DFT results

Within rev-vdW-DF2, the reaction IrCl(CO)3* → Ir(CO)3* + Cl* on Si-terminated IrSi(011) (axes b < a < c) precovered with 7.6 Cl per nm² (1.57 nm² cell) (remark: the barrier may be far too high, as the path may not begin at the reactant's lowest pose; the layer rearranges into a higher form than its reference, and a lower one may exist) is found to have a transition-state Ir–Cl bond length for the bond being broken of 3.59 angstrom, a magnitude of the imaginary vibrational wavenumber at the saddle point, slab kept rigid of 139 cm⁻¹, a net Bader charge of the adsorbate at the transition state of -1.07 e and a zero-point energy correction to the forward activation energy of -0.02 eV.